Simulation summary

When the reaction OH* + EtSH → SEt* + H2O (surface group's replacement) on m-ZrO2(-111) surface hydroxylated with 4.5 bridge-bonded OH per nm² (1.33 nm² cell) is calculated with r2SCAN+rVV10 (remark: the product isn't quite the equation's), the zero-point correction to the reaction energy (from the separated reactants to the separated products) is 0.01 eV. We ran transition-state theory on rev-vdW-DF2//r2SCAN+rVV10 on dichlorobis(cyclopentadienyl)hafnium adsorbed on a full inhibitor layer of acetic acid (bound by AcOH + OH* → C2H3O2* + H2O; 6.7 per nm²), less one molecule per cell, on amorphous HfO2 with 6.7 OH per nm² (1.19 nm² cell, gas at 10 Pa) (remark: not checked against measurements; a better pose may have been missed; one patch of a glass that a learned potential made; with estimated vibrations) and found that its log10 of the equilibrium fractional coverage by the intact molecule, ignoring reactions (250 °C) is -8.1. We ran r2SCAN+rVV10 on a single Co atom on unsupported pristine trigonal-prismatic (1H) monolayer WSe2 at 6% equibiaxial tensile strain (where it lands) (remark: this method missed its lab check) and found that its distance from the sheet's mid-plane is 2.59 Å. When the reaction OH(surface) + 1/2 F2(g) → F(surface) + 1/2 O2(g) + 1/2 H2(g) on (2×1)-reconstructed Si(100) with OH/H-capped dimers (one of each per dimer, every OH on the same side of the row) after OH→F exchange of 2.5 per nm² (1.18 nm² cell) is calculated with rev-vdW-DF2//r2SCAN+rVV10 (remark: r2SCAN+rVV10 missed its lab check on metals), the mean reaction energy (from zero up to this coverage) is -0.62 eV.